r2SCAN+rVV10 gives Sr3Ga2As4 (C2/c) a frequency of the highest phonon mode of 256 cm^-1, a maximum ωLO(Γ) of 256 cm^-1, a phonon band center of 138 cm^-1, a Debye temperature θD from the average phonon frequency of 264 K, a largest gap in the phonon spectrum of 0 cm^-1 and an E_ZPE of 25.6 meV/atom.